Calculated properties

* CsAlH4 (space group Pnma): r²SCAN distance to the next valence band 0.00 eV
* Rb$_2$H$_2$P$_2$O$_6$·2H$_2$O (space group P2$_1$/c): r²SCAN distance to the next valence band 0.00 eV
* C$_6$H$_{20}$N$_6$O$_8$Pt (space group P-1): r²SCAN+rVV10 distance to the next valence band 0.15 eV
* LiCuGa$_2$S$_4$ (space group I-4): r²SCAN distance to the next valence band 0.01 eV
* CuGa$_4$AlTe$_8$ (space group P-42m): r²SCAN+rVV10 distance to the next valence band 0.00 eV
* RbNaPtCl$_6$ (space group P312): r²SCAN+rVV10 distance to the next valence band 0.00 eV
* C$_9$H$_{11}$O$_3$N (space group P1): r²SCAN+rVV10 distance to the next valence band 0.78 eV
* MgHgZn2Se4 (space group I-42m): r²SCAN+rVV10 distance to the next valence band 0.00 eV
* Ba2InSbS5 (space group Cmc21): r²SCAN+rVV10 distance to the next valence band 0.30 eV
* Ba$_3$In$_2$As$_4$ (space group C2/m): r²SCAN+rVV10 distance to the next valence band 0.42 eV
* BaNd2Sc2O7 (space group P42/mnm): r²SCAN distance to the next valence band 0.00 eV
* LiBiSnTe$_3$ (space group P3m1): r²SCAN+rVV10 distance to the next valence band 1.15 eV
* ordered Rb$_2$Ge$_{0.5}$Si$_{0.5}$Se$_3$ (space group Cm): r²SCAN+rVV10 distance to the next valence band 0.07 eV
* Tl2AsCl5 (space group I4mm): r²SCAN+rVV10 distance to the next valence band 0.22 eV
* K$_2$NaScAs$_2$ (space group Ibam): r²SCAN+rVV10 distance to the next valence band 0.66 eV
* Ag$_4$TiTe$_4$ (space group I-42m): r²SCAN+rVV10 distance to the next valence band 0.02 eV
* Ba$_2$ZrW$_2$N$_6$ (space group R-3m): r²SCAN distance to the next valence band 0.37 eV
* Pb$_3$Te$_2$Cl$_2$ (space group C2/m): r²SCAN+rVV10 distance to the next valence band 0.78 eV
* YAgMo$_2$O$_8$ (space group I-4m2): r²SCAN distance to the next valence band 0.77 eV
* Tl3Ge2Br7 (space group I4/mmm): r²SCAN+rVV10 distance to the next valence band 0.35 eV
* Rb$_2$OsO$_2$Br$_4$ (space group I4/mmm): r²SCAN+rVV10 distance to the next valence band 0.91 eV
* KLuTe$_2$ (space group R-3m): r²SCAN+rVV10 distance to the next valence band 0.00 eV
* Sr$_2$NbN$_3$ (space group Cmc2$_1$): r²SCAN distance to the next valence band 0.02 eV
* NaSn(BF$_4$)F$_2$ (space group P1): r²SCAN distance to the next valence band 2.42 eV